Formula	Symmetry	Theory	Net moment [μB/atom]
Be2NF	P-4m2	r2SCAN+rVV10	0.00